Formula	Space group	Theory	Remark	Magnetic moment [μB/atom]
A15 Ti₃Ir	-	revPBE+D3	-	0.00
Y-Ga compound YGa	Cmcm	B3LYP	-	0.00
BaFeF₄ (barium iron fluoride)	Cmc2₁	DFT (PBE)	in its own antiferromagnetic order	0.00
CsCl-type FeAl	-	rev-vdW-DF2	-	0.34